DFT results

crystal, case, method, remark, ¹¹⁵In quadrupolar coupling constant C_Q [MHz], asymmetry ηQ of the quadrupole coupling tensor
amorphous InGaZnO4 with a low mass density of 4.75 g cm⁻³, "In atom (with a share of the trapped electrons; neighbours O at 2.15, 2.27 and 2.28 Å; nearest metal In at 3.06 Å; 2.64 Å from the defect) at interstitial H (charge -1; as a hydroxyl; nearest metals Ga at 2.3 Å, Zn at 2.4 Å, In at 2.6 Å, Zn at 2.9 Å and In at 3.0 Å)", HSE06 on r2SCAN geometries, "such values missed their lab check, which had only other elements; a learned potential made the glass; metals trap two of the electrons, and in HSE06 such forms are almost never as stable as charge +1", -308, 0.35